Calculated properties

1. amorphous InGaZnO4, Zn atom (bonded to 4 O; to 5 O without the defect; 2.44 Å from the defect) at an O vacancy holding one H (charge +1; as H on metal; the missing O was bonded to 3 In and 1 Zn; nearest metals In at 2.1 Å, In at 2.3 Å, In at 2.4 Å, Zn at 2.4 Å and Zn at 3.0 Å): r²SCAN (remark: such values missed their lab check; a learned potential made the glass) ⁶⁷Zn C_Q 22.2 MHz, EFG asymmetry parameter η 0.76
2. α-cristobalite SiO₂(101) surface with 4.9 single silanol groups per nm², C atom (in C13H17HfO4; bonded to H, 2 C and Hf; C-C 1.48 to 1.54 Å, C-Hf 2.29 Å) of the adsorbed product of the step O-Hf(MeCp)2(OMe)* + O3 → O-Hf(MeCp)(OMe)(MeCpO3)* (earlier: Hf(MeCp)2Me(OMe) binds at O-H and loses Me as CH4), coverage 0.61 × 10¹⁴ cm⁻²: PBEsol ΔSCF on r2SCAN+rVV10 geometries (remark: not checked against measurements; the product may have lower forms) core-level C 1s binding-energy shift (relative to C bonded to H, 2 C and Hf in gaseous Hf(MeCp)2Me(OMe), 1.42, 1.42 and 2.50 Å from its heavy neighbours) -0.52 eV